{"formula": "wurtzite AlN", "sg": "P63mc", "case": "vacancy of N, charge -2, spin 1/2, about Cs symmetry, nucleus: Al with 3 N at 1.95 to 1.96 Å, 2.69 Å from the atom with the most spin, mean of 2 alike", "xc": "HSE06 hybrid DFT", "remark": "the isotropic part lacks core polarization", "principal ²⁷Al hyperfine value (smallest in size) [MHz]": 284, "principal ²⁷Al hyperfine value (middle in size) [MHz]": 305, "principal ²⁷Al hyperfine value (largest in size) [MHz]": 355}
{"formula": "α-Al2O3", "sg": "R-3c", "case": "vacancy of O next to interstitial H, charge 0, spin 1/2, about C1 symmetry, nucleus: Al with 5 O at 1.85 to 2.07 Å, 2.72 Å from the atom with the most spin", "xc": "HSE06 hybrid DFT", "remark": "this charge is never the stable one; the isotropic part lacks core polarization", "principal ²⁷Al hyperfine value (smallest in size) [MHz]": 305, "principal ²⁷Al hyperfine value (middle in size) [MHz]": 306, "principal ²⁷Al hyperfine value (largest in size) [MHz]": 357}